First-principles data

MACE-MPA-0 (machine-learned potential) predicts that LaYO3 (space group P3m1) (+0.75% biaxial strain in the (10-10) plane) has a strain-induced change in total energy of 0.126 meV/atom and an average of the two in-plane principal stresses (tension taken as positive) of 0.217 GPa.
PBE predicts that AuRbBr3 (space group No. 12) (remark: doubtful) has a calculated smallest valence-to-conduction band gap at the same k-point of 0.770 eV.
PBEsol gives W5Mo (space group No. 65) (under 3 GPa) a cell length a of 3.144 angstrom, a b lattice parameter of 4.456 angstrom, a c lattice constant of 13.29 angstrom, a crystallographic density Dx of 18.10 g/cm3, an average distance from each atom to its closest neighbor of 2.714 angstrom and an average nearest-neighbor distance at the 8-coordinate Mo site of 2.718 angstrom.
r2SCAN predicts that YSc2AlN4 (space group Cmme) has a directionally averaged hole effective mass (harmonic mean) of 0.390 m_0 and an energy relative to the ordered I4/mmm structure of 33.22 meV/atom.